Calculated properties

We ran r2SCAN with semicore states on an O atom (bonded to 2 Ga and 1 Zn at 1.84 to 2.04 Å) in non-crystalline Ga-Zn oxide of metal composition Ga:Zn = 2:1 (quenched structure 4, no defects) (remark: such values missed their lab check; a learned potential made the glass) and found that its C_Q(¹⁷O) is 5.07 MHz.

We ran HSE06-D3(BJ)//r2SCAN+rVV10 on the reaction Si-H* + Si(OEt)4 → Si-OEt* + SiH(OEt)3 (ligand's swap with surface hydrogen) on dimerized silicon (100)-(2×1) with one Si–H bond per dimer atom (slab area 1.18 nm² per cell) (remark: its k-points omit Γ, so the gap may be too wide) and found that its calculated thin-slab Eg including surface states prior to reaction is 2.12 eV, its highest occupied orbital energy E_HOMO of the unreacted slab (vacuum level at zero) is -5.50 eV, its E_LUMO − E_vac of the slab before reaction is -3.38 eV, its calculated band gap Eg of the thin slab with surface states at the transition-state geometry is 2.09 eV, its calculated gap between the highest occupied and lowest unoccupied levels of the reacted thin slab (surface states included, any gaseous product removed) is 2.09 eV and its position of the slab's highest filled level on the vacuum scale following the reaction and release of any volatile product is -5.23 eV.